Calculated properties

Within r2SCAN, O-site H (site 3 of 4) in CaAl2O4 in P2_1/m, no. 11 (dopant: H, 6.25%) is found to have a M_tot per cell of 1 Bohr magnetons and a largest atomic spin magnetic moment of 0.095 Bohr magnetons.
Neutral Cu on the Al site (next to 3 Al, 7 Cu and 1 Ru) in RuCu4Al5 in Cm, no. 8 (30-atom simulation cell, with respect to the elemental phases) was studied in r2SCAN, where its formation energy equals 1.11 eV.
Si-site As in Cr3Si-type Nb3Si (sublattice concentration 1/8) was studied in LDA, where its mean density of states in a window of roughly ±0.4 eV centred on E_F equals 1.064 states/eV per atom.
Within rVV10, Se-site Te (site 3 of 7) in TiSn3SSe7 in Pm, no. 6 (sublattice concentration 1/14) is found to have a mean density of states in a window of roughly ±0.4 eV centred on E_F of 0.398 states/eV per atom.
The (11-20) surface plane of LaRu in P6_3/mmc, no. 194 (4.9-Å-thick slab) was studied in SOGGA (remark: doubtful: it includes the strain energy of another functional's geometry), where its surface energy equals 1.10 J m⁻².
Sn-site Bi in SnS2 in I-42d, no. 122 (sublattice concentration 1/10) was studied in PBEsol+D3 (remark: doubtful: it includes the strain energy of another functional's geometry), where its ΔE_sub equals 1.68 eV.
Within PBEsol, Rh-site Au in RhCo2Ni9 in P4/mmm, no. 123 (sublattice concentration 1/4) is found to have an a-axis lattice constant of 3.511 Å, a unit-cell parameter c of 10.49 Å, an avg. dopant–NN distance (12 neighbors) of 2.558 Å and a ΔV_atom/V_atom of 0.568 %.
Within vdW-DF2, the (100) surface of Ba2ThAg2Se5 in C2/m (6.3 Å film) (remark: doubtful: it includes the strain energy of another functional's geometry) is found to have a surface energy of 0.64 J m⁻².
A 2D sheet of TiSe2 in P6_3/mmc, no. 194 (1L) was studied in LDA (remark: doubtful), where its work function equals 5.56 eV.
Within MACE-MPA-0 (machine-learned potential), LaYSc8Ni10 in I4/mmm is found to have a transverse elastic wave velocity in the polycrystal of 2.562 km/s and a Debye temperature derived from elastic moduli of 333.4 K.
Within PBEsol, Ge-site Si (site 1 of 2) in Hf3Ge3N8 in C2, no. 5 (sublattice concentration 1/6) (remark: doubtful: the cell isn't fully relaxed) is found to have a ΔE_sub of -1.85 eV.
Ag2HgGeS2Te2 in C2, no. 5 was studied in LDA (remark: doubtful: it includes the strain energy of another functional's geometry), where its formation energy from the elements equals -0.16 eV/atom.